We ran r2SCAN+rVV10 on Sr3Bi2O (Cmcm, #63) and found that its average volume per atom is 30.6 A^3/atom.
When orthorhombic ZnGeN2 (Pna21) (temperature: 300) is calculated with DFT (r2SCAN), the c-axis lattice thermal conductivity at 300 K from the Boltzmann transport equation with r2SCAN is 66.70 W/mK.